DFT results

| formula | symmetry | theory | result | experimental value |
|---|---|---|---|---|
| cesium erbium cadmium telluride CsErCdTe3 | Cmcm, #63 | r²SCAN+rVV10 | crystal density 6.01 g/cm3; decomposition energy ΔE_d (compound minus competing phases) -19 meV per atom | density = 6.016 g/cm³ (orthorhombic, calculated from X-ray cell) |
| magnesium zinc selenide Mg4ZnSe5 | Cmc21, #36 | r²SCAN | crystal density 3.63 g/cm3; decomposition energy ΔE_d (compound minus competing phases) 7 meV per atom; cohesive energy E_c 3.44 eV per atom | - |
| Y-Mg-Os compound Y3Mg2Os | Cmmm, #65 | r²SCAN | crystal density 5.63 g/cm3; decomposition energy ΔE_d (compound minus competing phases) -2 meV per atom; cohesive energy E_c 4.17 eV per atom; DOS(E_F) 0.43 per eV per atom | - |
| Zr-Sn compound Zr8Sn | Cmcm, #63 | r²SCAN | crystal density 6.79 g/cm3; decomposition energy ΔE_d (compound minus competing phases) 40 meV per atom; cohesive energy E_c 5.57 eV per atom; DOS(E_F) 0.96 per eV per atom | - |